Calculated properties

r2SCAN run on TiTaCr₄ intermetallic in F4̄3m, #216 finished: unit cell dimension a = 6.857 Å
r²SCAN+rVV10 run on Nb₂MoReSe₈ (niobium molybdenum rhenium selenide) in Pmm2, #25 finished: unit cell dimension a = 3.421 Å, b-axis length = 12.55 Å, length of lattice vector c = 5.865 Å
HSE06 run on Sc₃Te₂Se₂ (110) surface in C2/m, #12, 3.7 Å slab finished: N(E) within ~0.2 eV of EF = 0.644 states/eV per atom
r2SCAN run on AuAg₃ intermetallic in Pnma, #62 finished: N(E) within ~0.4 eV of EF = 0.240 states/eV per atom
r2SCAN run on NiCu₂Al intermetallic in I4/mmm, #139 finished: N(E) within ~0.4 eV of EF = 0.419 states/eV per atom
MACE-MPA-0 (machine-learned potential) run on SrPtAl₂ intermetallic in R3̄m, #166, (112̄0) slab, 10.8 Å slab finished: surface formation energy = 0.99 J/m^2
MACE-MPA-0 (machine-learned potential) run on BaAg2SnTe3Se in P1 finished: volume per atom = 33.8 Å³/atom
r²SCAN+D3(BJ) run on TaMoS₂Se₂ in Pmc2₁, #26 finished: unit cell dimension a = 3.321 Å, b-axis length = 5.747 Å, length of lattice vector c = 12.68 Å
PBEsol run on RbTbZnTe₃ (rubidium terbium zinc telluride) in Cmcm, #63 (remark: not the ground state) finished: unit cell dimension a = 4.346 Å, b-axis length = 16.06 Å, length of lattice vector c = 11.53 Å
r²SCAN+rVV10 run on Mo₃Co₃Al₂ intermetallic in R32, #155 finished: N(E) within ~0.2 eV of EF = 0.845 states/eV per atom
r2SCAN run on VGe₂ (vanadium digermanide) in I4/mmm, #139, neutral B interstitial, simulation box of 27 atoms finished: N(E) within ~0.4 eV of EF = 0.397 states/eV per atom
rev-vdW-DF2 run on Sc₂S (scandium sulfide) in P6₃mc, #186 finished: N(E) within ~0.4 eV of EF = 0.993 states/eV per atom
HSE06 run on Nb₅In₂ intermetallic in C2/m, #12, (100) slab, 14.9 Å slab (remark: doubtful: it includes the strain energy of another functional's geometry) finished: surface formation energy = 2.09 J/m^2
HSE06 run on Nb2FeGa3 in P63/mmc, (10-10) surface, 8.7 Å film (remark: doubtful: it includes the strain energy of another functional's geometry) finished: surface formation energy = 1.77 J/m^2
r2SCAN run on LaPdNi3B in P6/mmm, Mn substituting for Ni, 1 in 18 finished: unit cell dimension a = 5.182 Å, length of lattice vector c = 7.176 Å, average distance from the dopant site to its 2 nearest neighbors = 2.194 Å, relative change in mean atomic volume = 0.985 %
MACE-MPA-0 (machine-learned potential) run on Sc₃ZnAl₃Ge₂ (scandium zinc aluminum germanide) in P6̄2m, #189 (remark: without LO-TO splitting) finished: highest Γ-point phonon frequency = 303 cm⁻¹
r2SCAN run on TaMo₆ intermetallic in R3̄, #148 finished: unit cell dimension a = 11.84 Å, length of lattice vector c = 2.754 Å, ρ_calc = 11.27 g cm⁻³, mean nearest-neighbour (NN) spacing = 2.723 Å, minimum nearest-neighbour distance = 2.718 Å
r2SCAN run on Hf₂TaPt₉ intermetallic in P4/mmm, #123, neutral Hf-site vacancy, simulation box of 24 atoms finished: mean radial displacement of the defect's first coordination shell (positive outward) = -0.020 Å, largest host-atom relaxation distance = 0.152 Å
AM05 run on CoPtNi₂Al₄ intermetallic in P4mm, #99, substitutional Mn on the Co site, on 1 of 4 sublattice sites (remark: doubtful) finished: M_tot per cell = 0.031 μB, largest local magnetic moment (spin contribution) = 0.031 μB
PBEsol run on MAX-phase Ti₂AlN finished: volume per atom = 12.9 Å³/atom
SOGGA run on Cu₆Zn₅Al intermetallic in Cmmm, #65, (010) slab, 6.3 Å slab (remark: doubtful) finished: N(E) within ~0.2 eV of EF = 0.512 states/eV per atom
HSE06 run on NaLiRu₂O₆ (sodium lithium ruthenium oxide) in C2, #5 (remark: doubtful) finished: calculated bandgap = 1.08 eV
PET-OMat-S (machine-learned potential) run on RbKCdSn intermetallic in Amm2, #38 finished: volume per atom = 41.3 Å³/atom
r2SCAN run on NaLaSe₂ (sodium lanthanum selenide) in R3̄m, #166, (101̄0) slab, 12.5 Å slab finished: ionization potential (IP) = 4.85 eV